DFT results

wurtzite GaN, complex of a substitutional As impurity at the N site and a substitutional Fe impurity at the Ga site (AsN–FeGa), charge +2, spin 5/2, about Cs symmetry, nucleus: Ga with 4 N at 1.93 to 1.96 Å, 3.29 Å from the atom with the most spin, mean of 2 alike by PBEsol on HSE06 geometries (remark: a state with opposed spins is lower; not HSE06's ground state; not a gapped ground state in this method; the isotropic part lacks core polarization) -> A_iso(⁶⁹Ga) 9.99 MHz, Ga-69 dipolar hyperfine constant A_dip (A∥ = A_iso + 2A_dip) 1.33 MHz